Relaxed structures from a DFT study of the reaction H2 → H* + H* (dissociative adsorption) on bare Al(111)

They can include metastable forms and reference structures, such as a clean host or a free molecule. Learned potentials proposed many of the starting structures, and made any amorphous part.

A slab (Al64H2), relaxed in r2SCAN+rVV10 with the first 32 atoms held:
66
Lattice="11.281 0 0 -5.6405 9.7696 0 0 0 25" pbc="T T F"
Al 0 1.628 6
Al 2.82 1.628 6
Al 5.641 1.628 6
Al 8.461 1.628 6
Al -1.41 4.071 6
Al 1.41 4.071 6
Al 4.23 4.071 6
Al 7.051 4.071 6
Al -2.82 6.513 6
Al 0 6.513 6
Al 2.82 6.513 6
Al 5.641 6.513 6
Al -4.23 8.956 6
Al -1.41 8.956 6
Al 1.41 8.956 6
Al 4.23 8.956 6
Al 1.41 0.814 8.303
Al 4.23 0.814 8.303
Al 7.051 0.814 8.303
Al 9.871 0.814 8.303
Al 0 3.257 8.303
Al 2.82 3.257 8.303
Al 5.64 3.257 8.303
Al 8.461 3.257 8.303
Al -1.41 5.699 8.303
Al 1.41 5.699 8.303
Al 4.23 5.699 8.303
Al 7.051 5.699 8.303
Al -2.82 8.141 8.303
Al 0 8.141 8.303
Al 2.82 8.141 8.303
Al 5.641 8.141 8.303
Al 0 0 10.587
Al 2.82 0 10.587
Al 5.641 0 10.587
Al 8.461 0 10.587
Al -1.411 2.442 10.588
Al 1.41 2.442 10.587
Al 4.231 2.442 10.587
Al 7.051 2.442 10.588
Al -2.82 4.885 10.588
Al 0 4.885 10.587
Al 2.82 4.885 10.587
Al 5.641 4.885 10.587
Al -4.23 7.327 10.587
Al -1.41 7.327 10.587
Al 1.41 7.327 10.587
Al 4.231 7.327 10.587
Al 0 1.628 12.904
Al 2.82 1.628 12.902
Al 5.641 1.628 12.904
Al 8.461 1.628 12.904
Al -1.41 4.071 12.904
Al 1.41 4.071 12.903
Al 4.23 4.071 12.903
Al 7.051 4.071 12.904
Al -2.82 6.513 12.904
Al 0 6.513 12.903
Al 2.82 6.513 12.903
Al 5.641 6.513 12.903
Al -4.23 8.956 12.903
Al -1.41 8.955 12.902
Al 1.41 8.956 12.904
Al 4.23 8.956 12.903
H -2.561 9.635 18.342
H 2.451 0.255 18.406

A slab (Al64H2), relaxed in r2SCAN+rVV10 with the first 32 atoms held:
66
Lattice="11.281 0 0 -5.6405 9.7696 0 0 0 25" pbc="T T F"
Al 0 1.628 6
Al 2.82 1.628 6
Al 5.641 1.628 6
Al 8.461 1.628 6
Al -1.41 4.071 6
Al 1.41 4.071 6
Al 4.23 4.071 6
Al 7.051 4.071 6
Al -2.82 6.513 6
Al 0 6.513 6
Al 2.82 6.513 6
Al 5.641 6.513 6
Al -4.23 8.956 6
Al -1.41 8.956 6
Al 1.41 8.956 6
Al 4.23 8.956 6
Al 1.41 0.814 8.303
Al 4.23 0.814 8.303
Al 7.051 0.814 8.303
Al 9.871 0.814 8.303
Al 0 3.257 8.303
Al 2.82 3.257 8.303
Al 5.64 3.257 8.303
Al 8.461 3.257 8.303
Al -1.41 5.699 8.303
Al 1.41 5.699 8.303
Al 4.23 5.699 8.303
Al 7.051 5.699 8.303
Al -2.82 8.141 8.303
Al 0 8.141 8.303
Al 2.82 8.141 8.303
Al 5.641 8.141 8.303
Al 0 0 10.588
Al 2.82 0 10.588
Al 5.641 0 10.588
Al 8.461 0 10.588
Al -1.41 2.442 10.588
Al 1.41 2.441 10.587
Al 4.231 2.44 10.587
Al 7.051 2.442 10.588
Al -2.82 4.885 10.588
Al -0.001 4.885 10.587
Al 2.82 4.885 10.582
Al 5.642 4.884 10.585
Al -4.229 7.328 10.587
Al -1.41 7.327 10.588
Al 1.409 7.328 10.587
Al 4.231 7.329 10.585
Al 0 1.628 12.904
Al 2.821 1.629 12.906
Al 5.641 1.628 12.904
Al 8.462 1.628 12.904
Al -1.41 4.07 12.904
Al 1.41 4.07 12.897
Al 4.231 4.07 12.894
Al 7.051 4.07 12.905
Al -2.82 6.513 12.905
Al 0.001 6.513 12.906
Al 2.821 6.513 12.896
Al 5.641 6.513 12.9
Al -4.23 8.955 12.904
Al -1.41 8.955 12.905
Al 1.41 8.955 12.904
Al 4.23 8.955 12.905
H 3.892 5.375 16.361
H 3.277 5.477 16.765

A slab (Al64H2), relaxed in r2SCAN+rVV10 with the first 32 atoms held:
66
Lattice="11.281 0 0 -5.6405 9.7696 0 0 0 25" pbc="T T F"
Al 0 1.628 6
Al 2.82 1.628 6
Al 5.64 1.628 6
Al 8.461 1.628 6
Al -1.41 4.071 6
Al 1.41 4.071 6
Al 4.23 4.071 6
Al 7.051 4.071 6
Al -2.82 6.513 6
Al 0 6.513 6
Al 2.82 6.513 6
Al 5.64 6.513 6
Al -4.23 8.956 6
Al -1.41 8.956 6
Al 1.41 8.956 6
Al 4.23 8.956 6
Al 1.41 0.814 8.303
Al 4.23 0.814 8.303
Al 7.051 0.814 8.303
Al 9.871 0.814 8.303
Al 0 3.257 8.303
Al 2.82 3.257 8.303
Al 5.64 3.257 8.303
Al 8.461 3.257 8.303
Al -1.41 5.699 8.303
Al 1.41 5.699 8.303
Al 4.23 5.699 8.303
Al 7.051 5.699 8.303
Al -2.82 8.141 8.303
Al 0 8.141 8.303
Al 2.82 8.141 8.303
Al 5.64 8.141 8.303
Al 0 0 10.588
Al 2.82 -0.001 10.588
Al 5.641 0 10.588
Al 8.46 0 10.588
Al -1.411 2.442 10.588
Al 1.41 2.442 10.586
Al 4.231 2.442 10.587
Al 7.051 2.442 10.588
Al -2.821 4.885 10.588
Al -0.001 4.885 10.586
Al 2.821 4.885 10.585
Al 5.641 4.885 10.587
Al -4.23 7.328 10.588
Al -1.41 7.327 10.588
Al 1.41 7.328 10.588
Al 4.231 7.328 10.588
Al -0.001 1.628 12.904
Al 2.82 1.628 12.902
Al 5.64 1.628 12.905
Al 8.46 1.628 12.904
Al -1.411 4.071 12.903
Al 1.409 4.071 12.898
Al 4.23 4.071 12.902
Al 7.05 4.071 12.904
Al -2.821 6.513 12.905
Al -0.001 6.513 12.903
Al 2.82 6.513 12.903
Al 5.64 6.513 12.904
Al -4.23 8.956 12.904
Al -1.41 8.956 12.905
Al 1.41 8.956 12.905
Al 4.23 8.956 12.904
H 2.379 3.37 16.295
H 2.175 3.866 16.81

A slab (Al64H2), relaxed in r2SCAN+rVV10 with the first 32 atoms held:
66
Lattice="11.281 0 0 -5.6405 9.7696 0 0 0 25" pbc="T T F"
Al 0 1.628 6
Al 2.82 1.628 6
Al 5.641 1.628 6
Al 8.461 1.628 6
Al -1.41 4.071 6
Al 1.41 4.071 6
Al 4.23 4.071 6
Al 7.051 4.071 6
Al -2.82 6.513 6
Al 0 6.513 6
Al 2.82 6.513 6
Al 5.641 6.513 6
Al -4.23 8.956 6
Al -1.41 8.956 6
Al 1.41 8.956 6
Al 4.23 8.956 6
Al 1.41 0.814 8.303
Al 4.23 0.814 8.303
Al 7.051 0.814 8.303
Al 9.871 0.814 8.303
Al 0 3.257 8.303
Al 2.82 3.257 8.303
Al 5.64 3.257 8.303
Al 8.461 3.257 8.303
Al -1.41 5.699 8.303
Al 1.41 5.699 8.303
Al 4.23 5.699 8.303
Al 7.051 5.699 8.303
Al -2.82 8.141 8.303
Al 0 8.141 8.303
Al 2.82 8.141 8.303
Al 5.641 8.141 8.303
Al 2.83 0.027 10.63
Al 5.635 0.003 10.607
Al 8.459 0.002 10.579
Al -1.401 2.442 10.58
Al 1.442 2.424 10.61
Al 4.212 2.42 10.63
Al 7.066 2.453 10.567
Al -2.817 4.883 10.58
Al 0.004 4.877 10.58
Al 2.822 4.884 10.571
Al 5.65 4.88 10.583
Al -4.221 7.322 10.583
Al -1.411 7.309 10.567
Al 1.408 7.328 10.579
Al 4.232 7.326 10.58
Al -5.639 9.769 10.571
Al -0.047 1.627 12.863
Al 8.466 1.63 12.899
Al 5.708 1.667 12.877
Al -1.422 4.078 12.895
Al 1.387 4.112 12.863
Al 4.234 4.075 12.869
Al 7.063 4.085 12.895
Al -2.826 6.495 12.895
Al 0.001 6.508 12.899
Al 2.821 6.516 12.897
Al 5.641 6.512 12.896
Al -1.41 8.878 12.877
Al 1.426 8.946 12.878
Al -4.232 8.951 12.869
Al 4.228 8.953 12.897
Al 2.739 1.675 13.242
H 4.427 0.701 13.731
H 2.647 1.728 14.853

A slab (Al64H2), relaxed in r2SCAN+rVV10 with the first 32 atoms held:
66
Lattice="11.281 0 0 -5.6405 9.7696 0 0 0 25" pbc="T T F"
Al 0 1.628 6
Al 2.82 1.628 6
Al 5.641 1.628 6
Al 8.461 1.628 6
Al -1.41 4.071 6
Al 1.41 4.071 6
Al 4.23 4.071 6
Al 7.051 4.071 6
Al -2.82 6.513 6
Al 0 6.513 6
Al 2.82 6.513 6
Al 5.641 6.513 6
Al -4.23 8.956 6
Al -1.41 8.956 6
Al 1.41 8.956 6
Al 4.23 8.956 6
Al 1.41 0.814 8.303
Al 4.23 0.814 8.303
Al 7.051 0.814 8.303
Al 9.871 0.814 8.303
Al 0 3.257 8.303
Al 2.82 3.257 8.303
Al 5.64 3.257 8.303
Al 8.461 3.257 8.303
Al -1.41 5.699 8.303
Al 1.41 5.699 8.303
Al 4.23 5.699 8.303
Al 7.051 5.699 8.303
Al -2.82 8.141 8.303
Al 0 8.141 8.303
Al 2.82 8.141 8.303
Al 5.641 8.141 8.303
Al 0.014 0.002 10.599
Al 2.832 0.005 10.606
Al 5.639 0.001 10.602
Al -1.399 2.439 10.589
Al 1.426 2.446 10.588
Al 7.07 2.444 10.562
Al -2.815 4.886 10.581
Al -0.002 4.889 10.563
Al 2.83 4.86 10.605
Al 5.646 4.882 10.583
Al -4.223 7.327 10.59
Al -1.407 7.318 10.571
Al 1.413 7.321 10.594
Al 4.235 7.314 10.597
Al 2.832 9.762 10.588
Al 4.229 2.433 10.654
Al 1.294 4.131 12.847
Al 0.006 1.639 12.917
Al 2.769 1.632 12.947
Al 5.747 1.628 12.866
Al 8.502 1.621 12.904
Al 4.264 4.05 12.938
Al -1.452 4.076 12.895
Al 7.053 4.067 12.904
Al -2.836 6.497 12.901
Al -0.027 6.524 12.9
Al 2.82 6.474 12.922
Al 5.647 6.501 12.917
Al -1.415 8.895 12.893
Al 1.421 8.933 12.901
Al 4.241 8.942 12.916
Al -4.222 8.95 12.91
H 4.28 0.811 13.761
H 3.26 2.995 14.019

A slab (Al64H2), relaxed in r2SCAN+rVV10 with the first 32 atoms held:
66
Lattice="11.281 0 0 -5.6405 9.7696 0 0 0 25" pbc="T T F"
Al 0 1.628 6
Al 2.82 1.628 6
Al 5.641 1.628 6
Al 8.461 1.628 6
Al -1.41 4.071 6
Al 1.41 4.071 6
Al 4.23 4.071 6
Al 7.051 4.071 6
Al -2.82 6.513 6
Al 0 6.513 6
Al 2.82 6.513 6
Al 5.641 6.513 6
Al -4.23 8.956 6
Al -1.41 8.956 6
Al 1.41 8.956 6
Al 4.23 8.956 6
Al 1.41 0.814 8.303
Al 4.23 0.814 8.303
Al 7.051 0.814 8.303
Al 9.871 0.814 8.303
Al 0 3.257 8.303
Al 2.82 3.257 8.303
Al 5.64 3.257 8.303
Al 8.461 3.257 8.303
Al -1.41 5.699 8.303
Al 1.41 5.699 8.303
Al 4.23 5.699 8.303
Al 7.051 5.699 8.303
Al -2.82 8.141 8.303
Al 0 8.141 8.303
Al 2.82 8.141 8.303
Al 5.641 8.141 8.303
Al 0.014 0.002 10.608
Al 2.806 0.002 10.608
Al 5.639 0.001 10.583
Al 8.463 0.001 10.583
Al 4.236 2.445 10.558
Al 7.051 2.437 10.577
Al 9.865 2.445 10.558
Al 1.41 2.463 10.647
Al -2.819 4.892 10.581
Al 0.022 4.87 10.605
Al 2.798 4.87 10.606
Al 5.639 4.892 10.58
Al -1.419 7.328 10.586
Al 1.41 7.326 10.573
Al 4.239 7.327 10.586
Al 7.051 7.323 10.578
Al -0.069 1.642 12.871
Al 2.889 1.641 12.87
Al 5.66 1.626 12.892
Al 8.442 1.626 12.892
Al -1.434 4.074 12.87
Al 4.255 4.073 12.87
Al 7.051 4.068 12.89
Al -2.826 6.504 12.905
Al -0.003 6.522 12.878
Al 2.824 6.522 12.878
Al 5.645 6.503 12.904
Al -4.23 8.896 12.904
Al -1.409 8.95 12.89
Al 1.411 8.959 12.898
Al 4.23 8.95 12.89
Al 1.41 4.066 13.194
H 1.41 0.788 13.778
H 1.413 3.981 14.81

A slab (Al64H2), relaxed in r2SCAN+rVV10 with the first 32 atoms held:
66
Lattice="11.281 0 0 -5.6405 9.7696 0 0 0 25" pbc="T T F"
Al 0 1.628 6
Al 2.82 1.628 6
Al 5.64 1.628 6
Al 8.461 1.628 6
Al -1.41 4.071 6
Al 1.41 4.071 6
Al 4.23 4.071 6
Al 7.051 4.071 6
Al -2.82 6.513 6
Al 0 6.513 6
Al 2.82 6.513 6
Al 5.64 6.513 6
Al -4.23 8.956 6
Al -1.41 8.956 6
Al 1.41 8.956 6
Al 4.23 8.956 6
Al 1.41 0.814 8.303
Al 4.23 0.814 8.303
Al 7.051 0.814 8.303
Al 9.871 0.814 8.303
Al 0 3.257 8.303
Al 2.82 3.257 8.303
Al 5.64 3.257 8.303
Al 8.461 3.257 8.303
Al -1.41 5.699 8.303
Al 1.41 5.699 8.303
Al 4.23 5.699 8.303
Al 7.051 5.699 8.303
Al -2.82 8.141 8.303
Al 0 8.141 8.303
Al 2.82 8.141 8.303
Al 5.64 8.141 8.303
Al -0.001 0.001 10.572
Al 2.82 0.038 10.613
Al 5.642 0.001 10.572
Al 8.461 0.002 10.581
Al 1.436 2.438 10.63
Al 4.203 2.438 10.631
Al -1.411 2.453 10.584
Al 7.051 2.453 10.584
Al -2.82 4.889 10.581
Al -0.018 4.894 10.568
Al 2.82 4.88 10.606
Al 5.658 4.893 10.568
Al -4.225 7.335 10.582
Al -1.415 7.336 10.582
Al 1.409 7.324 10.58
Al 4.231 7.324 10.58
Al -0.008 1.627 12.872
Al 5.651 1.627 12.874
Al 8.462 1.629 12.896
Al -1.429 4.074 12.897
Al 1.341 4.109 12.876
Al 4.3 4.109 12.876
Al 7.071 4.074 12.898
Al -2.82 6.497 12.899
Al -0.003 6.514 12.899
Al 2.821 6.529 12.879
Al 5.645 6.515 12.9
Al -4.255 8.912 12.866
Al -1.383 8.911 12.868
Al 1.416 8.952 12.899
Al 4.226 8.951 12.899
Al 2.819 1.532 13.238
H 2.819 3.479 13.72
H 2.833 1.429 14.846
